With HSEsol, we obtain for a Pb substitutional on In (site 4 of 6) in AlIn6Sb7 (Cm) (1 out of 18) a calculated E_gap (HOMO-LUMO) of 0.000 eV.
With TPSS, we obtain for a neutral Zr interstitial in Sn2Zr2S7Se (Pm) (24-atom simulation cell) a calculated E_gap (HOMO-LUMO) of 0.000 eV.
Calculations on a neutral P vacancy (site 2 of 5) in ordered GaP0.625As0.375 (R3m) (48-atom simulation cell) with DFT (LDA) yield a calculated E_gap (HOMO-LUMO) of 0.000 eV.
With DFT (LDA), we obtain for a neutral Ga vacancy (next to 3 N and 1 P) in Ga6N2P3As (P3m1) (48-atom simulation cell) a calculated E_gap (HOMO-LUMO) of 0.000 eV.
Calculations on an As substitutional on Se in GaKSe2 (C2/c) (1 out of 16) with DD-PBE0 yield a calculated E_gap (HOMO-LUMO) of 2.125 eV, a net spin magnetic moment per cell of 1 μB and a largest local spin magnetic moment μ_spin of 0.369 μB.
With DFT (LDA), we obtain for an Ag substitutional on Cd (site 2 of 2) in ordered Cd0.6Hg0.4Se (Cm) (1 out of 9) a calculated E_gap (HOMO-LUMO) of 0.000 eV.
Calculations on neutral Mg on the Ge site in cubic Mg2Ge (24-atom simulation cell) with DFT-PBEsol yield a calculated E_gap (HOMO-LUMO) of 0.000 eV.
Calculations on a Mn substitutional on Cr in AuCrF6 (R-3) (1 out of 4) with DFT-HSE06 yield a calculated E_gap (HOMO-LUMO) of 0.000 eV, a net spin magnetic moment per cell of 5 μB and a largest local spin magnetic moment μ_spin of 3.109 μB.
Calculations on Sb substituting for Te (next to 2 Cd and 2 Zn) in CdZn3STe3 (Pmm2) (1 in 12) with DFT-PBEsol (remark: doubtful: the moment doesn't fit the electron count, so bands are partly filled on this k-mesh) yield a calculated E_gap (HOMO-LUMO) of 0.000 eV.
With r²SCAN+SOC, we obtain for ordered Hg0.75Zn0.25Se (I-42m) a calculated E_gap (HOMO-LUMO) of 0.019 eV.
With DFT-PBEsol, we obtain for an Au substitutional on Cd (site 4 of 7) in Cd7Se2Te5 (R3m) (1 out of 21) (remark: doubtful: the moment doesn't fit the electron count, so bands are partly filled on this k-mesh) a calculated E_gap (HOMO-LUMO) of 0.000 eV.
Calculations on a neutral In vacancy in Ga2In2PAs3 (Fmm2) (32-atom simulation cell) with N12 yield a calculated E_gap (HOMO-LUMO) of 0.000 eV.